Computed values

SnGeSeTe (R3m) (-3% biaxial strain in the (0001) plane) was studied in DFT (PBEsol), where its strain energy equals 13.43 meV atom⁻¹ and its direction-averaged in-plane stress σ_ip (positive for tension) equals -2.773 GPa. Within DFT (PBEsol), ZrSiC2 (P3m1, trigonal) (biaxially strained by -1.2% in the (0001) plane) is found to have a strain energy of 2.685 meV atom⁻¹ and a direction-averaged in-plane stress σ_ip (positive for tension) of -2.674 GPa. Within DFT (PBEsol), InScS2 (R3m, rhombohedral) (-3.6% biaxial (0001) strain at constant perpendicular cell length) is found to have a strain energy of 23.43 meV atom⁻¹ and a direction-averaged in-plane stress σ_ip (positive for tension) of -5.103 GPa. Within DFT (r2SCAN), Cu2TlCsBr3Cl (P1, triclinic) (+2.4% biaxial (001) strain at constant perpendicular cell length) is found to have a strain energy of 2.920 meV atom⁻¹ and a direction-averaged in-plane stress σ_ip (positive for tension) of 0.525 GPa. Within DFT (PBEsol), TiBaF6 (R-3m, rhombohedral) (ε_[11-20] = +2.4%, uniaxial) is found to have a strain energy of 1.656 meV atom⁻¹ and a longitudinal stress in uniaxial tension (+) or compression (−) of 1.510 GPa. AgAu4Ni (P4/mmm, tetragonal) (+3% shear, axes [100] and [001]) was studied in MACE-MPA-0 (machine-learned potential), where its strain energy equals 1.922 meV atom⁻¹ and its shearing stress (τ) equals 1.222 GPa. Within MACE-MPA-0+D3(BJ) (machine-learned potential), HfScYMgO6 (R3, rhombohedral) (biaxially strained by -2.4% in the (0001) plane) is found to have a strain energy of 14.49 meV atom⁻¹ and a direction-averaged in-plane stress σ_ip (positive for tension) of -8.127 GPa. Within DFT-LDA, CdLi2I4 (P-42m, tetragonal) (biaxially strained by -1.2% in the (001) plane) is found to have a strain energy of 0.441 meV atom⁻¹ and a direction-averaged in-plane stress σ_ip (positive for tension) of -0.188 GPa. half-Heusler CoTiSb (F-43m, cubic) (-3% axial strain along [110] at fixed cross-section) was studied in rSCAN, where its strain energy equals 13.25 meV atom⁻¹ and its longitudinal stress in uniaxial tension (+) or compression (−) equals -8.533 GPa. Within DFT (PBEsol), zincblende GaAs (F-43m, cubic) (+3.6% axial strain along [111] at fixed cross-section) is found to have a strain energy of 11.59 meV atom⁻¹ and a longitudinal stress in uniaxial tension (+) or compression (−) of 4.719 GPa. Within MACE-MPA-0 (machine-learned potential), ZnCuIr2 (P4mm, tetragonal) (ε_[100] = -0.75%, uniaxial) is found to have a strain energy of 0.726 meV atom⁻¹ and a longitudinal stress in uniaxial tension (+) or compression (−) of -2.285 GPa. PbCdGeO4 (Pmc2_1, orthorhombic) (biaxially strained by -0.8% in the (100) plane) was studied in HSEsol+SOC, where its strain energy equals 0.822 meV atom⁻¹ and its direction-averaged in-plane stress σ_ip (positive for tension) equals -1.227 GPa.